{"compound": "tetragonal MnMoV4", "space_group": "P4/mmm, #123", "method": "r2SCAN", "magnetization M [μ_B/atom]": 0.00}
{"compound": "triclinic C22H28N2O6", "space_group": "P-1, #2", "method": "r2SCAN+rVV10 shifted to the HSE06 gap", "long-wavelength refractive index": 1.75, "ε_∞": 3.06, "index of refraction at 589 nm": 1.81, "birefringence in the long-wavelength limit": 0.192, "Δn(589 nm)": 0.239, "V-number": 16}